DFT results

Crystal	Case	Functional	Result
monoclinic Hf0.5Zr0.5O2 of space group P21/c doped with Y at a 6.25% cation-site fraction and H at a 3.12% anion-site fraction	stress-free, Hf15Zr15Y2O62H2 SQS supercell, one configuration	r2SCAN+rVV10	effective coordination number of Y 6.9; average bond length lav of Y 2.241 Å; effective coordination number of Hf 6.7; average bond length lav of Hf 2.126 Å; effective coordination number of Zr 6.7; average bond length lav of Zr 2.138 Å
Y,V co-doped antipolar orthorhombic Pbca HfO2 with 3.12% Y and 3.12% V on the cation sites	stress-free, Hf30YVO64 SQS supercell, one configuration	r2SCAN+rVV10	effective coordination number of Y 6.8; average bond length lav of Y 2.259 Å; effective coordination number of Hf 6.8; average bond length lav of Hf 2.132 Å; effective coordination number of V 5.2; average bond length lav of V 1.915 Å